DFT results

Q: What does r²SCAN molecular dynamics give for the recoil ejection of O from the surface of rearranged form of bare monoclinic HfO2(001) (kick along the outward normal to the O atom, which has 3 O-Hf bonds to the surface and lies 1.59 Å below the highest atom, 1.06 nm² cell at 0 K, one trajectory after a recoil of 12.32 eV)?
A: The height gained by the oxygen atom after 42.37 fs is 3.52 Å, the height gained by the oxygen atom after 53.25 fs is 4.00 Å, the height gained by the oxygen atom after 67.79 fs is 4.54 Å and the height gained by the oxygen atom after 83.99 fs is 5.05 Å.